First-principles data

formula  space group  case  functional  remark  result
cobalt silicide (CoSi2)  Fm-3m, #225  fluorite structure, uniaxial tension along [100], all other stress components relaxed  r2SCAN  run without spin, though a magnetic state lies lower at the highest stress  length of the most stretched Si–Si bond at 0% tensile strain 2.656 Å; length of the most stretched Si–Si bond at 1% tensile strain 2.683 Å; length of the most stretched Si–Si bond at 2.5% tensile strain 2.723 Å; length of the most stretched Si–Si bond at 5% tensile strain 2.789 Å; length of the most stretched Si–Si bond at 7.5% tensile strain 2.856 Å; length of the most stretched Si–Si bond at 10% tensile strain 2.922 Å
Si  Fd-3m, #227  under uniaxial strain perpendicular to (100), in-plane lattice parameters fixed  r2SCAN  -  length of the most stretched Si–Si bond at 0% tensile strain 2.356 Å; length of the most stretched Si–Si bond at 1.2% tensile strain 2.365 Å; length of the most stretched Si–Si bond at 3% tensile strain 2.379 Å; length of the most stretched Si–Si bond at 6% tensile strain 2.404 Å; length of the most stretched Si–Si bond at 9% tensile strain 2.428 Å; length of the most stretched Si–Si bond at 12% tensile strain 2.453 Å